{"compound": "Ag2Cs2HfSSe3", "space_group": "P1", "method": "EV93", "remark": "doubtful", "hole effective mass mh* harmonically averaged over directions [m0]": 0.914}